DFT results

According to SG4, the (11-20) surface of ZnMoN2 (space group P63mc) (7.2 Å film) has an E_vac − E_CBM of 3.80 eV.

At the HSE06 level, the (11-20) surface of NaGeP (space group P63mc) (10.9 Å film) shows an E_vac − E_CBM of 2.98 eV.